At the r2SCAN level, Fe3 Ge1 Sn1 in R-3m shows a bulk elastic modulus of 94 GPa.